crystal; space group; system; theory; remark; result
dried a-SiO2 slab with a free OH coverage of 1.4 nm⁻² and strained Si exposed at the surface; -; "O atom (in C3H7O; bonded to C, and to Si of the surface; accepting an H bond from O) of reacted iPrOH (split into C3H7O (on Si) and H (on O)), coverage 0.69 per nm²"; PBEsol ΔSCF on r²SCAN+rVV10 geometries; "its lab check passed, but had no case like this; one small patch, and a learned potential made the glass; the surface is metastable, as it has a lower form; other products may be lower"; "core-level O 1s binding energy (from the vacuum level of the adsorbate-free surface, calibrated to one measured line) 538.32 eV; core-level O 1s binding-energy shift (relative to the substrate's own line) 0.14 eV"
decomposition of surface-bound IrF6 to surface-bound IrF5 and F on Ir(111) with 11.6 coadsorbed Al atoms per nm²; -; 1.03 nm² cell; harmonic transition-state theory on optB88-vdW//rev-vdW-DF2; "the same calculation in rev-vdW-DF2 missed its lab check on clean surfaces' barriers; the surface itself rearranges; the search may have missed a lower arrangement of the layer; no saddle was found on the path; may be too fast, as any rise to the separated fragments isn't counted; further bonds break past the saddle"; log10 of the reaction probability per collision from the gas (300 °C) 0.0
wurtzite ZnO with yttrium substituted on 8.33% of cation sites and a compensating cation-vacancy concentration of 4.17% of cation sites; -; stress-free, one quasi-random Zn42Y4O48 cell, single domain; HSE06; "the same calculation in r2SCAN+rVV10 missed its lab check; uncertain, as one strain is very soft"; "piezoelectric constant d31 -5.4 pm/V; piezoelectric constant d15 -15.5 pm/V"
extra indium atom in sp² amorphous BN; -; charge +1, mean over cells; r2SCAN; "not checked against measurements; the glass is a bond-switching model"; barrier to migrate 10 Å from its lowest site 3.83 eV
gaseous Ir(MeCp)2; -; name: bis(methylcyclopentadienyl)iridium; ωB97M-V//ωB97X-D3(BJ); not checked against measurements; "vertical ionization energy 4.40 eV; adiabatic ionization energy 3.84 eV; adiabatic electron affinity 0.33 eV; anion vertical detachment energy 1.31 eV"
antipolar orthorhombic (Pbca) ZrO2 with Ce on 6.25% of the cation sites, with the dopants filling adjacent cation planes in turn, normal to the polar phase's c axis; -; stress-free, Zr30Ce2O64 cell; PBEsol; -; "shortest edge of the pseudocubic cell 5.053 Å; middle edge of the pseudocubic cell 5.095 Å; longest edge of the pseudocubic cell 5.265 Å"
amorphous InGaZnO_x (In/Ga/Zn molar ratio 1/1/4); -; O atom (neighbours Zn at 1.92 Å (which has 4 O), Zn at 1.96 Å (4 O), Zn at 1.97 Å (4 O), Zn at 2.03 Å (4 O)), defect-free, quenched sample 4, 1 eV broadening, energy scale calibrated to ZnO's measured peak; LAK with a full core hole on r²SCAN geometries; "not checked against measurements; a learned potential made the glass"; "peak cross-section of the O K-edge absorption (1st of 2 peaks) 1.04 Mb; peak cross-section of the O K-edge absorption (2nd of 2 peaks) 1.04 Mb"
third intermediate in the aqueous cleavage of the Si-O bond of Si(OH)3-OB(OH)3⁻ (a cluster model of borosilicate glass) by HF with H3O⁺; -; "3 further explicit waters, etchant at 1 mol/L, its parts already together, associative path; at this point: adduct"; ωB97M-V/SMD//B3LYP-D4; -; "Si-O Wiberg bond order (bond to the leaving group) 0.42; intrinsic atomic orbital charge on the central Si 1.94 e; intrinsic atomic orbital charge on the leaving O -0.73 e; Si-F Wiberg bond order (new bond) 0.52"
Mg-Ta codoped zincblende AlN with 33.3% and 16.7% of the cations replaced, respectively; -; stress-free, one quasi-random Al24Mg16Ta8N48 cell; r²SCAN+rVV10; not checked against measurements; energy relative to the wurtzite phase 91.9 meV per formula unit
Li2AgIn; F-43m; (001) top surface, current along [110], single crystal with fully diffuse surfaces; r²SCAN + a Boltzmann size-effect model; "not checked against measurements; its bulk resistivity comes from a calculation that missed its lab check"; "thin-film resistivity at 295 K (5 nm thick) 17.6 μΩ cm; thin-film resistivity at 295 K (10 nm thick) 13.0 μΩ cm; thin-film resistivity at 295 K (20 nm thick) 10.4 μΩ cm"
Be + Ir system (two neutral atoms in free space); -; lowest electronic state found, relative to the separate atoms; scalar-relativistic PBE0; not checked against measurements; "interaction energy (0.15 Å apart) 8965.4 eV; interaction energy (0.2 Å apart) 4941.4 eV; interaction energy (0.25 Å apart) 3016.5 eV; interaction energy (0.3 Å apart) 1976.9 eV; interaction energy (0.35 Å apart) 1347.3 eV; interaction energy (0.4 Å apart) 940.3 eV"
gaseous ZrH2; -; -; PBE0-D3(BJ); a ground state's spin is unsure; "Zr-H distance (centre to ligand) 1.859 Å; intrinsic atomic orbital charge on the central Zr 0.67 e; Bader charge on the central Zr 1.15 e"
initially bare β-Si3N4(10-10), after adsorbing 0.8 HCl per nm²; -; 1.32 nm² cell; RPBE//r²SCAN+rVV10; a rebuilt layer, which a real surface needn't reach; shift of the vacuum level from the unmodified surface (against the potential deep in the slab) -0.13 eV
otherwise H-covered Si(001)-2×1 with unrebonded SB steps; -; "reaction GeH2(g) → GeH2* (addition to dangling bonds; the Ge atom bridges the two sites) at two neighbouring atoms of a step's edge (bare Si and bare Si), 4.73 nm² cell"; RPBE//r²SCAN+rVV10; "not checked against measurements; a structure isn't fully relaxed; one of the step's bonds has already formed"; adsorption energy before reaction (negative if bound) -1.36 eV
the reaction Si3H8* → SiH3SiH2* + SiH3* on Si-terminated C54-TiSi2(111) precovered with 8.8 Si per nm²; -; 1.36 nm² cell; rev-vdW-DF2; this method missed its lab check on clean surfaces' barriers; "activation barrier from the adsorbed reactant 0.88 eV; reverse activation barrier from the separately adsorbed products 1.76 eV; energy of the transition state relative to the gas-phase reactant 0.37 eV"
the gas-phase ion-pair formation e⁻ + BMe(OH) → BMe⁺ + OH⁻ + e⁻; -; -; PBE0-D3(BJ)//ωB97X-D3(BJ); not checked against measurements; thermochemical threshold energy at 0 K 12.32 eV
decomposition of surface-bound C2H2 to surface-bound CHC and H on Mo(110) with 10.7 coadsorbed O atoms per nm²; -; 1.12 nm² cell; harmonic transition-state theory on optB88-vdW//rev-vdW-DF2; "the same calculation in rev-vdW-DF2 missed its lab check on clean surfaces' barriers; the layer has a lower arrangement that the search missed; the layer rearranges into a higher form than its reference, and a lower one may exist; any barrier to entering the layer is left out"; log10 of the reaction probability per collision from the gas (300 °C, if the layer doesn't block it) 0.0
cristobalite-like GeSe2; I-42d; interstitial B; r²SCAN+rVV10 with HSE06 band edges; a lower state may be missing; lowest stable charge -1 e
Zn + Te system (two neutral atoms in free space); -; lowest electronic state found, the interaction energy over the bare nuclei's repulsion; scalar-relativistic r²SCAN; not checked against measurements; "screening function (2.2 Å apart) -8.06e-05; screening function (2.4 Å apart) -9.91e-05"
amorphous HfO2 with 6.7 OH per nm²; -; reaction Si(nBu)(OH)3 → Si(nBu)(OH)2* + OH* (Si(nBu)(OH)3 = butyltrihydroxysilane), 1.19 nm² cell, gas at 10 Pa; transition-state theory on optB88-vdW//r²SCAN+rVV10; "r2SCAN+rVV10 missed its lab check on sticking probabilities; one patch of a glass that a learned potential made; other bonds change too; with estimated vibrations"; log10 of the rate constant of the reaction from the adsorbed state in s⁻¹ (250 °C) 5.3
gaseous LaI2(OH); -; name: hydroxodiiodolanthanum; binary-encounter-Bethe (BEB) theory on Hartree-Fock orbitals with an ωB97M-V threshold; "not checked against measurements; Hartree-Fock's electronic state may differ from DFT's"; "total electron-impact ionization cross section at 10 eV 0.199 Å²; total electron-impact ionization cross section at 12 eV 2.41 Å²; total electron-impact ionization cross section at 15 eV 5.81 Å²; total electron-impact ionization cross section at 20 eV 10.0 Å²; total electron-impact ionization cross section at 30 eV 14.6 Å²; total electron-impact ionization cross section at 50 eV 17.3 Å²"
ruthenium aluminide; Pm-3m; step along [011] on the Al-terminated (100) surface, unreconstructed, one layer high, from the vicinal (3 -1 1) surface with terraces 6.3 Å wide, lowest-energy edge termination in PBEsol at midway chemical potentials, whose least coordinated atom is Al with 6 neighbours, stoichiometric; r²SCAN+rVV10 on rescaled PBEsol geometries; this method missed its lab check; "step formation energy per period 1511 meV; step formation energy per length 358.4 meV/Å"
rutile TiO2 with 2 In for Ti and 1 Mo for Ti in 8 formula units; -; lowest arrangement found, stress-free, space group Imm2; r²SCAN+rVV10; not checked against measurements; "effective coordination number of Mo 4.2; largest displacement of Mo from its ideal site 0.33 Å; mean bond length of In 2.134 Å; shortest bond of In 2.114 Å; effective coordination number of In 6; largest displacement of In from its ideal site 0.12 Å"
amorphous InGaZnO_x (In/Ga/Zn molar ratio 1/3/6); -; "Zn atom (with a share of the trapped electrons; neighbours O at 1.99, 2.00 and 2.00 Å; nearest metal In at 2.59 Å; 4.65 Å from the defect) at interstitial H (charge -1; as a hydroxyl; nearest metals Zn at 2.4 Å, Zn at 2.7 Å, In at 2.7 Å, In at 2.7 Å and In at 2.8 Å)"; LAK on r²SCAN geometries; "such values missed their lab check; a learned potential made the glass; metals trap two of the electrons, and in HSE06 such forms are almost never as stable as charge +1; includes a lasting rearrangement of the glass"; "quadrupole coupling C_Q of ⁶⁷Zn 20.0 MHz; field-gradient asymmetry η 0.51"
organosilicate glass (SiCOH) with CH3/Si = 1 (Si22C22O33H66 model); -; one Ar atom, at one cell's lowest site, centred 2.87 Å from the nearest atom of the undisturbed glass, closest contact Ar to H 2.94 Å; r²SCAN on r²SCAN+rVV10 geometries; "not checked against measurements; the glass is a bond-switching model"; solution energy (from the free gas, negative if bound) -0.05 eV
germanium-alloyed rutile TiO2 containing 5 Ge in place of Ti per 8 formula units; -; one quasi-random cell, stress-free, space group Immm; r²SCAN+rVV10; not checked against measurements; "effective coordination number of Ti 6; largest displacement of Ti from its ideal site 0.00 Å; largest displacement of O from its ideal site 0.05 Å"
interstitial O2 in amorphous InGaZnO_x (In:Ga:Zn = 2:3:1); -; at a site beside a void where it rests at charge 0 as a triplet O2 molecule, with O bonded to no metal, and O bonded to Zn at 2.21 Å, Fermi level at the conduction band minimum, against O2 gas; HISS; "a learned potential made the glass; not checked against measurements, and a related check on crystals missed; without dispersion; one site in one model"; "formation energy (charge 0) 1.83 eV; formation energy (charge -1) 0.12 eV; formation energy (charge -2) -0.86 eV"
amorphous Al2O3 on an amorphous InGaZnO4 substrate; -; "In atom (bonded to 5 O at 2.12 to 2.35 Å and 1 N at 2.26 Å; bonded to the added N; 1.0 Å into the amorphous InGaZnO4 from the interface) at an O vacancy with added NH (charge +2; 1.4 Å into the amorphous InGaZnO4 from the interface) in a stack"; r²SCAN ΔSCF on HSE06 geometries; "atoms' shifts narrowly missed their lab check; one small model of the interface; includes a wider rearrangement of the stack; the passivant doesn't stay bonded at the defect"; core-level In 3d binding-energy shift (relative to the mean line inside the amorphous InGaZnO4 without the defect) 0.15 eV
the reaction SiCl2F* → SiCl2* + F* on Ni-terminated δ-Ni2Si(100) (axes b < a < c); -; -; r²SCAN+rVV10//rev-vdW-DF2; not checked against measurements; reaction energy (each species adsorbed separately) 0.51 eV
amorphous InGaZnO_x (In/Ga/Zn molar ratio 1/3/2); -; "O atom (neighbours Ga at 1.85 Å (which has 4 O), Ga at 1.96 Å (5 O), In at 2.17 Å (4 O); 3.23 Å from the defect) at an O vacancy (charge +1; the missing O was bonded to 2 In and 2 Zn; nearest metals In at 2.0 Å, Zn at 2.1 Å, Zn at 2.3 Å, In at 2.8 Å and Zn at 3.2 Å)"; r2SCAN; "a learned potential made the glass; this form is never the stable one in HSE06"; "net s spin on the atom (in its PAW sphere) 0.007 electrons; net p spin on the atom (in its PAW sphere) 0.083 electrons"
amorphous In-Ga-Zn oxide (In:Ga:Zn = 5:1:6); -; "H atom (neighbours Ga at 1.65 Å (which has 3 O), In at 1.88 Å (4 O); nearest O at 2.72 and 2.77 Å) at an O vacancy holding two H (charge +1; as two H on metals; the missing O was bonded to 2 In and 1 Ga; nearest metals Ga at 1.7 Å, In at 2.1 Å, Zn at 3.1 Å, In at 3.3 Å and Zn at 3.3 Å)"; LAK on r²SCAN geometries; "a learned potential made the glass; the structure isn't a minimum in HSE06; this form is never the stable one in HSE06"; "isotropic ¹H hyperfine coupling 1.5 MHz; principal ¹H hyperfine value (smallest in size) -0.2 MHz; principal ¹H hyperfine value (middle in size) -1.1 MHz; principal ¹H hyperfine value (largest in size) 5.9 MHz"
polar orthorhombic (Pca21) HfO2 with Ce on 12.5% of the cation sites; -; (001) film at +2% biaxial strain, one quasi-random Hf28Ce4O64 cell, single domain, axis 1 the long one and 3 along the polarization as counted from fluorite; r2SCAN; not checked against measurements; "elastic constant C11 180 GPa; elastic constant C22 357 GPa; elastic constant C33 344 GPa; elastic constant C23 109 GPa; elastic constant C13 48 GPa; elastic constant C12 56 GPa"